Crystal; Symmetry; Case; Theory; Calculated E_g^dir [eV]; expt.
wurtzite AlN; P6_3mc, hexagonal; +1.6% uniaxial strain along [11-20]; GLLB-SC; 6.297; unstrained AlN (wurtzite, P63mc): band gap = 6.2 eV (298 K)
ordered Ge0.5Si2.5N4; Pm, monoclinic; -0.8% biaxial strain in the (001) plane; GFN1-xTB (tight binding); 4.167; -